Computed values

MgSbSe2I [C2/m], (010) slab, slab thickness = 4.0 Å | DFT (PBEsol) | electron affinity 3.89 eV
Sr5Sn3 [Fmmm], neutral Sr-site vacancy (5-fold site), 32-site supercell, μ_Sn at the Sn-rich limit | r2SCAN meta-GGA | formation energy 1.30 eV
Sn7Ge4Si [P3m1], neutral Ge vacancy (site 2 of 4), 36-atom cell | optB86b-vdW | density of states within about 0.4 eV of the Fermi level 0.249 states/eV per atom
In4N3P [P3m1] | r2SCAN+SOC | density of states within about 0.4 eV of the Fermi level 0.072 states/eV per atom
Mg3Zr4 [P6_3/m], (0001) slab, slab thickness = 7.5 Å | HSE03 | density of states within about 0.2 eV of the Fermi level 0.883 states/eV per atom
Sc5S7 [C2/m], neutral S-site vacancy (site 2 of 4), periodic cell with 36 atoms | r2SCAN+D3(BJ) | density of states within about 0.4 eV of the Fermi level 0.295 states/eV per atom
KLaZr2O6 [C2/m] | DFT (PBEsol) | calculated band gap 3.83 eV
TiNiSi2 [P4/nmm], (101) slab, slab thickness = 9.8 Å | vdW-DF | work function 4.72 eV
CsO3Br [R3m], (11-20) surface, 16.1 Å film | r2SCAN+D4 | ionization potential 6.85 eV
Co6AgIrAl8 [Pm-3m] | r2SCAN-L (remark: doubtful) | magnetic moment 0.15 μB/atom
CaRuRhC2 [I-4m2] | PET-OMAD-S (machine-learned potential) | lowest optical phonon at the zone centre (negative if imaginary) 77.91 cm⁻¹
Cu4In [Imma] | HSE06 hybrid DFT | density of states within about 0.2 eV of the Fermi level 0.240 states/eV per atom
orthorhombic perovskite CaVO3, (100) slab, slab thickness = 8.0 Å | HISS | magnetic moment 0.20 μB/atom
HfSe3 [P2_1/m], Au replacing Se (site 1 of 3), 1 in every 24 substituted | r2SCAN meta-GGA (remark: doubtful: it includes the strain energy of another functional's geometry) | substitution energy 1.08 eV
Zr3AlC2 MAX phase, Pb replacing Zr (6-fold site), 1 in every 18 substituted | r2SCAN+SOC | density of states within about 0.4 eV of the Fermi level 0.321 states/eV per atom
PdAuSb2, slab cut parallel to the (10-10) plane, roughly 15 Å in thickness, outermost Sb sites occupied by Bi | TASK | density of states within about 0.2 eV of the Fermi level 0.416 states/eV per atom
Ti2Pd2Ag [P4/mbm] | EAM (force field) | bulk modulus 118 GPa
KVHFCl2 [Pmmm] | HSE06 hybrid DFT | magnetic moment 0.33 μB/atom
SrGa5 [P6/mmm] | PET-OMAD-S (machine-learned potential) | shear modulus (Hill average) 20.62 GPa | Young's modulus (Hill average) 53.78 GPa | elastic constant C11 83.49 GPa | elastic constant C12 51.70 GPa | elastic constant C13 19.71 GPa | elastic constant C33 71.79 GPa
Ni5Ge [C2/m] | HISS | calculated band gap 0.00 eV
irarsite (IrAsS) [P213] | DFT (PBEsol) | formation energy -0.66 eV/atom
Ni2B [Pnma], (001) slab, slab thickness = 12.5 Å | r2SCAN+rVV10 | surface energy 2.69 J/m2
Ni3Au2CuSn2 [Pm] | optB88-vdW | density of states within about 0.4 eV of the Fermi level 0.558 states/eV per atom
Li2AgTlCl6 [R3], Al substituting for Tl, 1 in 4 | DFT (PBEsol) (remark: doubtful) | calculated widest gap near the Fermi level 2.388 eV